{"formula": "zinc-blende ZnS", "case": "hydrogen interstitial adjacent to a sodium dopant on a zinc site, charge 0, atom: S with 1 H at 1.35 Å and 3 Zn at 2.40 Å, 1.4 Å from the defect", "xc": "PBEsol ΔSCF on r2SCAN geometries", "remark": "such values missed their lab check, which had only other elements", "S 2p XPS chemical shift relative to the defect-free host [eV]": 1.10}